Calculated properties

r2SCAN+rVV10 predicts that CsKNaI₃ (#11) has an energy above hull of 60 meV/atom, a cohesive energy of 2.79 eV/atom, a density of 3.58 g/cm³ and a formation energy with spin-orbit coupling of -1.581 eV/atom.
DFT-r2SCAN gives ScInO₃ (#194) an electron density of states mass of 0.32 m_e, an effective density of conduction states at 300 K of 4.5e+18 per cm³, a distance to the next conduction band of 1.05 eV, a hole mass of 2.1 m_e, a hole density of states mass of 7.1 m_e and an effective density of valence states at 300 K of 4.7e+20 per cm³.
r2SCAN+rVV10 predicts that PmPuBr₅ (#11) has an electron mass (along b) of 0.82 m_e, an electron mass (at 2° from the normal to the ab plane) of 9.2 m_e and an electron mass (at 2° from a) of 31 m_e.
DFT-r2SCAN predicts that half-Heusler ZrPdPb (#216) has a distance to the next valence band of 0.00 eV.